Sc5Ga2Sn in I4/mcm; DFT (r2SCAN); nearest-neighbour Ga–Ga distance 2.76 angstrom; Sc–Ga nearest-neighbor distance 2.83 angstrom; Sc–Sn nearest-neighbor distance 3.08 angstrom
orthorhombic Sr3Cu2Ge3 in Cmcm; DFT (r2SCAN); nearest-neighbour Ge–Ge distance 2.46 angstrom; Cu–Ge nearest-neighbor distance 2.47 angstrom; Sr–Cu nearest-neighbor distance 3.14 angstrom; Sr–Ge nearest-neighbor distance 3.14 angstrom
orthorhombic Sc2NiPd5 in Pbam; DFT (r2SCAN); Ni–Pd nearest-neighbor distance 2.68 angstrom; Sc–Pd nearest-neighbor distance 2.72 angstrom
monoclinic Ca2YWO6 in C2/m; r2SCAN+U; W–O nearest-neighbor distance 1.93 angstrom; Y–O nearest-neighbor distance 2.20 angstrom; Ca–O nearest-neighbor distance 2.37 angstrom
trigonal RbLiVCl6 in P312; r2SCAN+U+rVV10; V–Cl nearest-neighbor distance 2.32 angstrom; Li–Cl nearest-neighbor distance 2.50 angstrom; Rb–Cl nearest-neighbor distance 3.23 angstrom
monoclinic Ti3TaFe in C2/m; DFT (r2SCAN); Ti–Fe nearest-neighbor distance 2.50 angstrom; Ti–Ta nearest-neighbor distance 2.82 angstrom
monoclinic C6H5O3N in P2_1/m; r2SCAN+rVV10; H–O nearest-neighbor distance 1.04 angstrom; C–H nearest-neighbor distance 1.08 angstrom; C–O nearest-neighbor distance 1.21 angstrom; O–N nearest-neighbor distance 1.32 angstrom; C–N nearest-neighbor distance 1.35 angstrom
CaAg2Sn2 in I4/mmm; DFT (r2SCAN); nearest-neighbour Sn–Sn distance 2.76 angstrom; Ag–Sn nearest-neighbor distance 2.77 angstrom; Ca–Sn nearest-neighbor distance 3.49 angstrom